Formula & Symmetry & Method & Electron density of states mass [m_e] & Effective density of conduction states at 300 K [per cm³] & Distance to the next conduction band [eV] & Hole mass [m_e] & Hole density of states mass [m_e] & Effective density of valence states at 300 K [per cm³] \\
\hline
Na$_3$Si$_3$N$_5$ & P-1 & r²SCAN & 0.43 & 7.1e+18 & 1.59 & 3.0 & 4.9 & 2.7e+20 \\
PbHgCa$_2$ & Fm-3m & r²SCAN & 1.6 & 5e+19 & 0.00 & 0.091 & 0.65 & 1.3e+19 \\
Ti$_7$HfBa$_8$O$_{24}$ & I4mm & r²SCAN & 1.7 & 5.4e+19 & 0.31 & 1.7 & 3.3 & 1.5e+20 \\
CsAg2VO4 & I-42m & r²SCAN & 1.1 & 2.8e+19 & 1.03 & 1.6 & 1.6 & 5.3e+19 \\